## wurtzite CoO(0001) with 5.7 bridging OH per nm² (a model of cobalt's native oxide), reaction RuCpEt(CO)2 → Ru(C5H5)Et(CO)* + CO (RuCpEt(CO)2 = dicarbonyl(cyclopentadienyl)(ethyl)ruthenium), 1.40 nm² cell
r²SCAN+rVV10 results
remark: this method missed its lab check on barriers; a higher saddle may lie on the way
activation barrier (from the adsorbed state): 1.75 eV
transition-state energy (relative to the separated reactants): 0.88 eV

## clean Ru(10-10), reaction Ru(EtCp)2 → Ru(EtCp)* + EtCp* (Ru(EtCp)2 = bis(ethylcyclopentadienyl)ruthenium), A = 0.92 nm² per cell
r²SCAN+rVV10 results
remark: crowded by its periodic images; r2SCAN+rVV10's magnetism here may be an artefact; the saddle may be that of another motion
Ru-C distance at the transition state (a bond that the reaction breaks, shortest of 5): 3.24 Å
Ru-C distance at the transition state (a bond that the reaction breaks, longest of 5): 5.44 Å
lower bound on the transition state's imaginary frequency: 35 cm-1